amorphous SiO2 with 4.1 OH per nm², band of the Si-O stretch of O bonded to Hf and Si (the higher in wavenumber of 2 such; one mode per cell) at the reacting site after the step O-H* + O-Hf(NEtMe)3* → (O)2Hf(NEtMe)2* + HNEtMe (earlier: Hf(NEtMe)4 binds at O-H and loses NEtMe as HNEtMe), 1.5 nm² cell
functional: r2SCAN+rVV10
remark: one small patch, and a learned potential made the glass; the product may have lower forms
share of the named motion in the band: 58 %

hydroxylated (-111) face of monoclinic-phase HfO2 with singly coordinated OH at 2.3 nm⁻² and bridging OH at 2.3 nm⁻², band of the torsion of OH bonded to Hf (one mode per cell) at the reacting site before the step O-H* + ZrCl4 → O-ZrCl3* + HCl, cell area 1.3 nm²
functional: r2SCAN+rVV10
share of the named motion in the band: 61 %

pristine Mo(110), band of the torsion of CH3 bonded to three Mo (mixed with the rock of CH3 bonded to three Mo; one mode per cell) at the reacting site after the step AlMe2(OiPr) → AlMe(OiPr)* + Me*, cell area 1.1 nm²
functional: r2SCAN+rVV10
remark: the product may have lower forms
share of the named motion in the band: 49 %